Calculated properties

compound	system	theory	remark	average a-axis dynamical effective charge of sulfur [e]	mean S BEC along b [e]	avg. S Born effective charge (BEC, cc component) [e]
rutile TiO2 supercell (8 formula units) with 1 S substituting for O	stress-free, space group Cm, the ideal rutile cell's axes a ≤ b	PBEsol on r2SCAN+rVV10 geometries	not checked against measurements	-2.03	-2.41	-2.75